First-principles data

compound & system & functional & remark & result \\
\hline
Ru(0001) (clean surface) & reaction Hacac → acac* + H* (by O-H scission; Hacac = acetylacetone (enol)), 1.01 nm² surface unit cell, gas-phase pressure of 10 Pa & transition-state theory on rev-vdW-DF2//r2SCAN+rVV10 & this method missed its lab check on sticking probabilities; assumes that the H is carried off; with estimated vibrations & log10 of the net turnover frequency in s⁻¹ at 150 °C, neglecting competing reactions 2.8; log10 of the net turnover frequency in s⁻¹ at 250 °C, neglecting competing reactions 4.2; log10 of the net turnover frequency in s⁻¹ at 350 °C, neglecting competing reactions 3.9; log10 of the net turnover frequency in s⁻¹ at 450 °C, neglecting competing reactions 3.1 \\
amorphous Si3N4 with 4.3 NH2 and 4.3 NH per nm² & reaction MoOF4 → MoOF3* + F* at a full inhibitor layer of acetic acid (bound by AcOH + NH2* → C2H3O2* + NH3; 4.3 per nm²), 1.16 nm² cell, gas at 10 Pa & transition-state theory on optB88-vdW//r2SCAN+rVV10 & not checked against measurements; from a constrained structure, not a true saddle; its edge-sharing tetrahedra may be unusually reactive; one patch of a glass that a learned potential made; other bonds change too; the product can fall back, so it assumes a further step that takes 1 s; the slab has a lower form; the true top may be higher; with estimated vibrations & log10 of the net turnover frequency in s⁻¹ at 250 °C, neglecting competing reactions -0.4; log10 of the net turnover frequency in s⁻¹ at 400 °C, neglecting competing reactions -2.5; log10 of the net turnover frequency in s⁻¹ at 550 °C, neglecting competing reactions -4.4 \\
bare TiN(100) slab & reaction MoO2Br2 → MoO2Br2* (between the inhibitors) at a full inhibitor layer of aniline (bound by aniline → C6H6N* + ½ H2; 4.5 per nm²), 1.78 nm² surface unit cell, gas-phase pressure of 10 Pa & transition-state theory on r2SCAN+rVV10 & not checked against measurements; from a constrained structure, not a true saddle; its electronic state is in doubt; the top may be a constrained point on the way into the layer; with estimated vibrations & log10 of the net turnover frequency in s⁻¹ at 250 °C, neglecting competing reactions -6.5; log10 of the net turnover frequency in s⁻¹ at 400 °C, neglecting competing reactions -5.3; log10 of the net turnover frequency in s⁻¹ at 550 °C, neglecting competing reactions -4.5 \\
a-SiO2 slab with 4.1 surface OH per nm² & reaction Mo(CO)6 → Mo(CO)5* + CO at a full inhibitor layer of HCOOH (bound by HCOOH + OH* → CHO2* + H2O; 4.1 per nm²), 1.45 nm² surface unit cell, gas-phase pressure of 10 Pa & transition-state theory on HSE06-D3(BJ)//r2SCAN+rVV10 & not checked against measurements; an unconfirmed saddle; one patch of a glass that a learned potential made; the separated products may be too high; the slab has a lower form; with estimated vibrations & log10 of the net turnover frequency in s⁻¹ at 150 °C, neglecting competing reactions -10.6; log10 of the net turnover frequency in s⁻¹ at 250 °C, neglecting competing reactions -8.5; log10 of the net turnover frequency in s⁻¹ at 350 °C, neglecting competing reactions -7.1 \\
hydroxylated m-ZrO2(-111) with 4.5 bridging OH/nm² & reaction C4H12NSi* + H2O → C4H13NOSi + H* at a full inhibitor layer of bis(dimethylamino)dimethylsilane (bound by SiMe2(NMe2)2 + H* → SiC4H12N* + C2H7N; 2.3 per nm²), 1.33 nm² surface unit cell, gas-phase pressure of 10 Pa & transition-state theory on optB88-vdW//r2SCAN+rVV10 & r2SCAN+rVV10 missed its lab check on layers' densities and losses; a higher saddle may lie on the way; with estimated vibrations & log10 of the net turnover frequency in s⁻¹ at 150 °C, neglecting competing reactions -6.3; log10 of the net turnover frequency in s⁻¹ at 250 °C, neglecting competing reactions -4.5; log10 of the net turnover frequency in s⁻¹ at 350 °C, neglecting competing reactions -3.7; log10 of the net turnover frequency in s⁻¹ at 450 °C, neglecting competing reactions -3.1 \\
W(110) (clean surface) & reaction Hf(NEtMe)4 → C12H31HfN4* + H* (by C-H scission; Hf(NEtMe)4 = tetrakis(ethylmethylamido)hafnium) at a full inhibitor layer of acetic acid (bound by AcOH → C2H3O2* + ½ H2; 7.4 per nm²), 1.48 nm² surface unit cell, gas-phase pressure of 10 Pa & transition-state theory on rev-vdW-DF2//r2SCAN+rVV10 & not checked against measurements; from a constrained structure, not a true saddle; the final products' energy is unknown; the inhibitors move aside, over an unknown barrier; with estimated vibrations & log10 of the net turnover frequency in s⁻¹ at 150 °C, neglecting competing reactions -46.8; log10 of the net turnover frequency in s⁻¹ at 250 °C, neglecting competing reactions -39.2; log10 of the net turnover frequency in s⁻¹ at 350 °C, neglecting competing reactions -34.1 \\
amorphous Al2O3 with 7.2 OH per nm² & reaction O-[C3H9Si]* + Hf(NMe2)4 → O-Hf(NMe2)3* + [C3H9Si]NMe2 (Hf(NMe2)4 = tetrakis(dimethylamido)hafnium) at a full inhibitor layer of (dimethylamino)trimethylsilane (bound by SiMe3(NMe2) + H* → SiC3H9* + C2H7N; 2.7 per nm²), 1.11 nm² cell, gas at 10 Pa & transition-state theory on HSE06-D3(BJ)//r2SCAN+rVV10 & not checked against measurements; from a constrained structure, not a true saddle; one patch of a glass that a learned potential made; the slab has a lower form; the true top may be higher; with estimated vibrations & log10 of the net turnover frequency in s⁻¹ at 150 °C, neglecting competing reactions -25.7; log10 of the net turnover frequency in s⁻¹ at 250 °C, neglecting competing reactions -21.9; log10 of the net turnover frequency in s⁻¹ at 350 °C, neglecting competing reactions -19.2 \\
a-HfO2 slab with 6.7 surface OH per nm² & reaction Hf(OtBu)4 → Hf(OtBu)3* + OtBu* (Hf(OtBu)4 = tetrakis(tert-butoxo)hafnium), 2.39 nm² surface unit cell, gas-phase pressure of 10 Pa & transition-state theory on r2SCAN+rVV10 & this method missed its lab check on sticking probabilities; a higher saddle may lie on the way; an approximate top, which may be no true saddle; one patch of a glass that a learned potential made; the product can fall back, so it assumes a further step that takes 1 s; with estimated vibrations & log10 of the net turnover frequency in s⁻¹ at 150 °C, neglecting competing reactions -4.9; log10 of the net turnover frequency in s⁻¹ at 250 °C, neglecting competing reactions -4.0; log10 of the net turnover frequency in s⁻¹ at 350 °C, neglecting competing reactions -5.4; log10 of the net turnover frequency in s⁻¹ at 450 °C, neglecting competing reactions -7.6 \\